{"compound": "InZn₂Au₄", "space_group": "Cmcm", "method": "r2SCAN", "field gradient Vzz (Zn) [×10²¹ V/m²]": -3.95, "field gradient's asymmetry (Zn)": 0.12, "quadrupole coupling size (Zn) [MHz]": 11.6, "highest NQR line (Zn) [MHz]": 3.48, "field gradient Vzz (In) [×10²¹ V/m²]": 19.1, "field gradient's asymmetry (In)": 0.32}
{"compound": "Y₃GeC", "space_group": "Cmcm", "method": "r2SCAN", "field gradient Vzz (Ge) [×10²¹ V/m²]": 6.08, "field gradient's asymmetry (Ge)": 0.10, "quadrupole coupling size (Ge) [MHz]": 28.8, "highest NQR line (Ge) [MHz]": 4.80, "field gradient Vzz (C) [×10²¹ V/m²]": -0.14, "field gradient's asymmetry (C)": 0.87}
{"compound": "In₂WTi₅", "space_group": "I4/mmm", "method": "r2SCAN", "field gradient Vzz (W) [×10²¹ V/m²]": 25.8, "field gradient's asymmetry (W)": 0.01, "field gradient Vzz (In) [×10²¹ V/m²]": -7.25, "field gradient's asymmetry (In)": 0.02, "quadrupole coupling size (In) [MHz]": 135, "highest NQR line (In) [MHz]": 22.6}
{"compound": "Ga₂InMgBa", "space_group": "I-4m2", "method": "r2SCAN", "field gradient Vzz (Ba) [×10²¹ V/m²]": 5.63, "field gradient's asymmetry (Ba)": 0.00, "quadrupole coupling size (Ba) [MHz]": 32.1, "highest NQR line (Ba) [MHz]": 16.1, "field gradient Vzz (Mg) [×10²¹ V/m²]": -1.19, "field gradient's asymmetry (Mg)": 0.00}